Computed values

Within DFT-HSE06, triclinic C8H20NiO8 in P-1 is found to have a calculated band gap of 6.10 eV. monoclinic LiCrGeS3 in P21/m was studied in DFT-HSE06, where its calculated band gap equals 1.66 eV.